Calculated properties

We ran HSE on Pb2Ge2STe3 in R3m and found that its computed minimum vertical band gap is 1.208 eV.